When B on Sn's site in α-SnO (P4/nmm) is calculated with DD-RSH-CAM + a hydrogenic model with r2SCAN's band mass (remark: an unsure finite-size correction; the host's gap may be too wide; this method missed its lab check), the transition level above valence band (+1/0) is 0.55 eV.

When the surface reaction Ir(CH2CHCH2)2* + O* ⟶ Ir(CH2CHCH2)* + CH2CH(CH2)O* on the Ir(111) slab is calculated with harmonic transition-state theory on r2SCAN+rVV10//rev-vdW-DF2 (remark: the same calculation in rev-vdW-DF2 missed its lab check on barriers; the saddle is only one stage's, and another may be higher; a lower path, on which other bonds change too, may exist; the barrier may be far too high, as the path may not begin at the reactant's lowest pose; DFT didn't follow the whole path), the log10 of the forward rate constant in s⁻¹ (200 °C, per site at unit coverages) is -7.4, the log10 of the forward rate constant in s⁻¹ (300 °C, per site at unit coverages) is -3.7, the log10 of the forward rate constant in s⁻¹ (400 °C, per site at unit coverages) is -1.1 and the log10 of the backward rate constant in s⁻¹ (300 °C, per site at unit coverages) is -1.2.

We ran DD-PBE0 on HSE06 geometries on La on Hf's site next to Sc on Hf's site in monoclinic HfO2 (P21/c) (charge -1, spin 1/2, about C1 symmetry, nucleus: Hf with 7 O at 2.01 to 2.32 Å, 2.07 Å from the atom with the most spin) (remark: this charge is never the stable one; the isotropic part lacks core polarization) and found that its isotropic ¹⁷⁷Hf hyperfine coupling a is -22.9 MHz and its axial ¹⁷⁷Hf hyperfine coupling b (A∥ = a + 2b) is -0.80 MHz.

When C at a vacancy of Au near Au on Al's site in AuAl (P21/m) (replacing one 2e Al atom whose nearest neighbor is Au at 2.61 Å, cell with β = 92°) is calculated with r2SCAN meta-GGA (remark: may depend on the cell's size), the relaxation volume (240-site supercell) is 3.1 Å³, the distance from the defect atom to the nearest Al atom is 1.91 Å and the Bader charge of the C defect atom is -2.32 e.

We ran optB88-vdW//rev-vdW-DF2 on CH2N adsorbed on Si/Ti-terminated Ti5Si3(0001) (remark: the same calculation in rev-vdW-DF2 missed its lab check; the program warned about an electronic state) and found that its formation energy (against CH4(g), NH3(g) and H2(g)) is -0.69 eV.

When the SiClOCH3 adsorbate on the Si termination of HfSi(210) (axis convention b < c < a) is calculated with rev-vdW-DF2, the O-Si bond length within the adsorbate is 1.74 Å and the Si-Cl bond length within the adsorbate is 2.30 Å.

When an H atom (neighbours Ga at 1.51 Å (which has 3 O), Zn at 2.15 Å (4 O); nearest O at 2.14 and 2.47 Å) at an O vacancy with one H 3.4 Å away (charge 0; as H on metal; the missing O was bonded to 2 Ga and 1 Zn; the metals nearest to the vacant site are Ga at 1.3 Å, Ga at 2.0 Å, Zn at 2.6 Å, Zn at 3.1 Å and Zn at 3.4 Å) in amorphous In-Ga-Zn oxide (In:Ga:Zn = 1:1:2) is calculated with HSE06 on r2SCAN geometries (remark: a learned potential made the glass; this form is never the stable one in HSE06), the net s spin on the atom (in its PAW sphere) is 0.001 electrons.

When the gas-phase dissociative electron attachment e⁻ + InCl3(NCMe) → InCl2(NCMe) + Cl⁻ (NCMe: acetonitrile) is calculated with CCSD(T)//ωB97X-D3(BJ) (remark: not checked against measurements), the thermochemical threshold energy at 0 K is 0.48 eV.

As measured, ZnS (phase not stated) has a defect level above the valence band of 1200 meV (for Au, acceptor). We ran r2SCAN with HSE06 band edges + a polaron self-interaction correction on an Au_Zn center in zinc-blende ZnS (remark: spin-orbit coupling matters here, and is left out; less sure for a partly filled d or f shell; the host's gap may be too narrow; this method missed its lab check) and found that its transition level above valence band (0/-1) is 1.30 eV and its transition level below conduction band (0/-1) is 2.08 eV.

When the 36 Zn atoms in amorphous Ga-Zn-O with Ga:Zn = 1:1 (defect-free, quenched sample 3) is calculated with HSE06 on r2SCAN geometries (remark: such values missed their lab check; a learned potential made the glass), the mean size of the quadrupole coupling C_Q of ⁶⁷Zn (over all) is 23.8 MHz, the mean size of the quadrupole coupling C_Q of ⁶⁷Zn (over the 31 bonded to 4 O) is 23.1 MHz and the mean size of the quadrupole coupling C_Q of ⁶⁷Zn (over the 3 bonded to 5 O) is 12.7 MHz.

We ran PBEsol ΔSCF on r2SCAN geometries on an O atom (bonded to 3 Hf at 1.98 to 2.17 Å; 3.7 Å from the defect's centre; 4.4 Å into the monoclinic HfO2(010) from the electrode's outer plane) at C on O's site (1.3 Å outside the electrode's outer plane) in a stack of m-HfO2(010) clad between Pt(111) electrode layers (remark: atoms' shifts narrowly missed their lab check; one small model of the interface; atoms move off their sites; the shift's zero is unsure by a few tenths of an eV) and found that its core-level O 1s binding-energy shift (relative to the mean line 3 to 5.5 Å from the metal in the monoclinic HfO2(010) without the defect) is -0.04 eV, its initial-state part of the O 1s shift (relative to the mean line 3 to 5.5 Å from the metal in the monoclinic HfO2(010) without the defect) is -0.05 eV and its final-state (screening) part of the O 1s shift (relative to the mean line 3 to 5.5 Å from the metal in the monoclinic HfO2(010) without the defect) is 0.01 eV.

When (Lu, Ta) co-doped rutile TiO2 with 1 Lu and 1 Ta on Ti sites in 16 formula units (lowest arrangement found, stress-free, space group Cm, the ideal rutile cell's axes a ≤ b) is calculated with PBEsol on r2SCAN+rVV10 geometries (remark: not checked against measurements; the rutile cell can't hold a distortion that may lower it), the mean Born effective charge of Ta along a is 7.39 e, the mean Born effective charge of Ta along b is 7.39 e, the mean Born effective charge of Ta along c is 8.65 e, the mean Born effective charge of O along a is -3.05 e, the mean Born effective charge of O along b is -3.05 e and the mean Born effective charge of O along c is -3.68 e.

We ran CCSD(T)//ωB97X-D3(BJ) on the gas-phase dissociative ionization e⁻ + OsOF4 → OsF4 + O⁺ + 2 e⁻ (remark: not checked against measurements; some of this molecule's thresholds have a large triples correction; a ground state's spin is unsure) and found that its thermochemical threshold energy at 0 K is 18.25 eV.

We ran r2SCAN+rVV10 on the band of the symmetric O-H stretch of hydrogen-bonded OH2 bonded to La (one mode per cell) at the reacting site before the step La-O-H* + HfCl4 → La-O-HfCl3* + HCl (earlier: LaCp3 binds at O-H and loses Cp as CpH, then H2O replaces the grafted group's Cp with OH, releasing CpH (twice)) on α-cristobalite SiO2(101) with 4.9 single silanols per nm² (1.6 nm² cell) (remark: such values missed their lab check in r2SCAN+rVV10; other bonds also changed, which the equation doesn't show) and found that its harmonic wavenumber is 3598 cm-1 and its harmonic wavenumber with D in place of H is 2597 cm-1.

When an O atom (neighbours Zn at 1.89 Å (which has 3 O), Ga at 1.91 Å (5 O), Ga at 1.94 Å (6 O)) in amorphous Ga-Zn oxide (Ga:Zn = 5:1) (defect-free, quenched sample 6, 1 eV broadening, energy scale calibrated to ZnO's measured peak) is calculated with LAK with a full core hole on r2SCAN geometries (remark: not checked against measurements; a learned potential made the glass), the peak cross-section of the O K-edge absorption (1st of 4 peaks) is 0.95 Mb, the peak cross-section of the O K-edge absorption (2nd of 4 peaks) is 0.76 Mb, the peak cross-section of the O K-edge absorption (3rd of 4 peaks) is 0.80 Mb and the peak cross-section of the O K-edge absorption (4th of 4 peaks) is 0.31 Mb.

We ran RPBE on r2SCAN geometries on an Os_Al center in Mo3Al (Pm-3n) (rich limits set by the pure elements or spontaneous vacancies, ignoring other compounds) (remark: not checked against measurements) and found that its solution energy (Mo-rich, Os from bulk Os) is 0.54 eV and its solution energy (Al-rich, Os from bulk Os) is 1.46 eV.

When interstitial hydrogen close to the interface between Al2O3 and Al0.25Ga0.75N(0001) (2.4 Å into the Al0.25Ga0.75N from interface 2, the N face, (000-1), of Al0.25Ga0.75N against Al2O3, bonded to 1 N at charge +1, bonded to 2 Al + 1 Ga at charge -1) is calculated with HSE06 hybrid DFT (remark: one site in one model), the net spin moment (charge state +1) is 0.00 μB, the length of the H atom's shortest bond, to N (charge state +1) is 1.014 Å and the intrinsic atomic orbital (IAO) charge of the H atom (charge state +1) is 0.26 e.

We ran HSE06 hybrid DFT on a Tc_Si center in 4H-silicon carbide (4H polytype, charge 0, spin 1/2, on the quasi-cubic site of Si, about C1 symmetry, nucleus: Si with 4 C at 1.88 to 1.90 Å, 3.04 Å from the atom with the most spin) (remark: the isotropic part lacks core polarization) and found that its principal ²⁹Si hyperfine value (smallest in size) is -17.6 MHz, its principal ²⁹Si hyperfine value (middle in size) is -18.1 MHz and its principal ²⁹Si hyperfine value (largest in size) is -23.1 MHz.

When an additional Cl atom in a-Ru72B28 (mean over cells, most stable site half filled in equilibrium with ideal Cl2 gas) is calculated with RPBE on rescaled r2SCAN geometries (remark: not checked against measurements; a most stable site has a host atom moved to another place, and a lower one may have been missed; a site's energy may be too low, if the glass itself settled; a cell of the glass isn't fully settled; a learned potential made the glass), the log10 of the gas pressure in bar (25 °C) is 86.5, the log10 of the gas pressure in bar (100 °C) is 71.0 and the log10 of the gas pressure in bar (400 °C) is 43.5.

When Al on Ge's site next to F on O's site in alpha-quartz GeO2 (P3121) (charge -1, spin 1/2, about C1 symmetry, nucleus: O with 2 Ge at 1.73 to 1.76 Å, 3.29 Å from the atom with the most spin) is calculated with HSE06 hybrid DFT (remark: this charge is never the stable one), the principal ¹⁷O hyperfine value (smallest in size) is -11.5 MHz, the principal ¹⁷O hyperfine value (middle in size) is -11.6 MHz, the principal ¹⁷O hyperfine value (largest in size) is -14.0 MHz and the core-polarization part of the isotropic ¹⁷O hyperfine coupling is 0.24 MHz.

We ran HSE06 hybrid DFT on Te on As's site next to a vacancy of In in CuAu-I ordered InGaAs2 (P-4m2) (an ordered alloy, in its lowest form at each charge) (remark: it may have changed its form; not checked against measurements) and found that its transition level above the valence band top at +2% biaxial strain in the (001) plane (-1/-2) is 0.463 eV.

We ran HSE06 ΔSCF on r2SCAN+rVV10 geometries on an F atom (bonded to C; F-C 1.35 Å; one of 5 alike) of intact adsorbed hexafluorobutadiene on InGaZnO4 (amorphous, bare surface) (coverage 0.86 per nm²) (remark: not checked against measurements; one small patch, and a learned potential made the glass; a bond of the surface opens) and found that its core-level F 1s binding-energy shift (relative to F bonded to C in gaseous C4F6, a mean over 5 such atoms) is -2.10 eV.

We ran rev-vdW-DF2 on adsorbed CH3C(CH2)CH3 on Hf/N-terminated HfN(100) and found that its shortest bond from adsorbate C to surface Hf is 2.29 Å and its longest C-C bond length within the adsorbate is 1.56 Å.

When C on O's site with added H near the interface of amorphous Al2O3 on amorphous InGaZnO4 (0.1 Å into the amorphous InGaZnO4 from interface 2) is calculated with HSE06 hybrid DFT (remark: one site in one model; one charge is only metastable; the glass itself may hold the carrier; the passivant doesn't stay bonded at the defect; includes a wider rearrangement of the stack; an unsure charge correction; this method missed its lab check), the transition level above valence band of amorphous InGaZnO4 (+7/+5) is 2.76 eV.

When a single Hf atom adsorbed on clean MgO(100) is calculated with rev-vdW-DF2 (remark: the same calculation in r2SCAN+rVV10 missed its lab check on metal adatoms), the adsorption energy from the free atom (negative if bound) is -1.918 eV.

We ran rev-vdW-DF2 on Sc in place of one Si atom 3.8 Å below the Co/Si-terminated CoSi2(110) surface (remark: this method missed its lab check on pure metals) and found that its substitution energy (Sc taken from solid Sc, Si returned to solid Si) is 0.18 eV.

We ran HSE06 on r2SCAN+rVV10 geometries on antipolar o-Hf0.5Zr0.5O2 (Pbca) with 12.5% Y cation substitution compensated by 3.12% vacancies on the O sublattice (clamped to the polar phase's (111) plane at -2% biaxial strain, in its own lowest orientation, one quasi-random Hf14Zr14Y4O62 cell) (remark: not checked against measurements) and found that its energy relative to the polar Pca21 film is 7.8 meV per formula unit.

We ran HSE06 ΔSCF on a Si atom (bonded to 3 O at 1.62 to 1.66 Å and 1 Si at 2.36 Å; 1.6 Å from the defect's centre; 2.9 Å into the amorphous SiO2 from the interface) at an O vacancy (charge 0; 2.0 Å into the amorphous SiO2 from the interface) in a stack of amorphous SiO2 with a monoclinic HfO2(001) overlayer (remark: atoms' shifts narrowly missed their lab check; one small model of the interface; the frozen core made Si's shifts 12% too large in test molecules) and found that its core-level Si 2p binding-energy shift (relative to the same atom without the defect) is -1.08 eV.

When an O vacancy with added F near the interface of orthorhombic Hf0.5Zr0.5O2(100) on amorphous SiO2 (5.7 Å into the amorphous SiO2 from interface 1) is calculated with r2SCAN meta-GGA (remark: one site in one model; includes a wider rearrangement of the stack; not checked against measurements), the passivation reaction energy (negative if exothermic) exchanging atoms with F2 molecules (Fermi level at mid-gap of orthorhombic Hf0.5Zr0.5O2) is -4.44 eV and the passivation reaction energy (negative if exothermic) from HF, releasing 1/2 H2 (Fermi level at mid-gap of orthorhombic Hf0.5Zr0.5O2) is -1.62 eV.

When a N_P-Be_In pair in zinc-blende indium phosphide (in its lowest form at each charge) is calculated with HSE06 hybrid DFT (remark: the pair may not be bound), the lowest principal value of the elastic dipole (positive if it expands the crystal) (charge -1, Fermi level at the valence band top) is -24.2 eV, the middle principal value of the elastic dipole (positive if it expands the crystal) (charge -1, Fermi level at the valence band top) is -20.9 eV and the highest principal value of the elastic dipole (positive if it expands the crystal) (charge -1, Fermi level at the valence band top) is -20.9 eV.

When a free-standing (100) slab of polar orthorhombic (Pca21) HfO2 with 6 cation layers (polar axis c, 1×2 cell, bare, doped with 2 Lu for Hf and 1 O vacancy per 51 Å² cell, dopants in the middle layers) is calculated with LDA on r2SCAN+rVV10 geometries (remark: not checked against measurements; the doped film is only metastable; includes a rearrangement of a face), the solution energy (taking up bixbyite Lu2O3 and giving off monoclinic HfO2) is 0.501 eV per Lu and the magnitude of the change on doping in the vacuum-level step is 0.33 eV.

We ran r2SCAN meta-GGA on an O atom (bonded to 2 Ga and 1 Zn; to 3 Ga without the defect; 3.90 Å from the defect) at interstitial H (charge +1; as a hydroxyl; nearest metals Zn at 2.5 Å, Ga at 2.6 Å, In at 2.6 Å, Ga at 2.8 Å and Ga at 2.8 Å) in a-InGaZnO (In:Ga:Zn = 1:4:1) (remark: such values missed their lab check; a learned potential made the glass; includes a lasting rearrangement of the glass) and found that its quadrupole coupling C_Q of ¹⁷O is 4.98 MHz and its field-gradient asymmetry η is 0.49.